Calculated properties

1. amorphous Ga-Zn oxide (Ga:Zn = 1:5), O atom (bonded to 1 Ga and 3 Zn; 3.00 Å from the defect) at an O vacancy (charge 0; the missing O was bonded to 2 Ga and 1 Zn; nearest metals Ga at 1.3 Å, Ga at 1.5 Å, Zn at 2.6 Å, Zn at 3.1 Å and Zn at 3.1 Å): r2SCAN (remark: such values missed their lab check; a learned potential made the glass) oxygen-17 quadrupolar coupling C_Q 1.35 MHz, electric field gradient asymmetry parameter 0.52